Q: What does derived from displacements and Berry phases for the dielectric response (r²SCAN+U) give for Fe2TiO5 (Cmc21)?
A: The mean infrared-active phonon frequency is 288 cm⁻¹.

Task: estimate the derived from displacements and Berry phases for the dielectric response (r²SCAN+U) result for perovskite CdVO3 (Pnma).
Answer: mean infrared-active phonon frequency 115 cm⁻¹

Task: estimate the derived from displacements and Berry phases for the dielectric response (r²SCAN+U) result for FeTiTaO6 (P42nm).
Answer: mean infrared-active phonon frequency 211 cm⁻¹

Q: What does derived from displacements and Berry phases for the dielectric response (r²SCAN+U) give for CaFe3Ti4O12 (R3)?
A: The mean infrared-active phonon frequency is 75 cm⁻¹.

Task: estimate the derived from displacements and Berry phases for the dielectric response (r²SCAN+U) result for h-GdFeO3.
Answer: mean infrared-active phonon frequency 282 cm⁻¹